crystal	space group	system	method	result
RhCu<sub>2</sub>Al<sub>4</sub>	No. 65	neutral Cu<sub>Rh</sub> center, 42-atom supercell, referenced to the pure elements	r2SCAN+D3(BJ)-ATM	formation enthalpy 2.15 eV
Ag<sub>2</sub>Cu<sub>3</sub>In	No. 156	-	HSE	density of electronic states g(E) within roughly 0.4 eV on either side of the Fermi level 0.265 states/eV per atom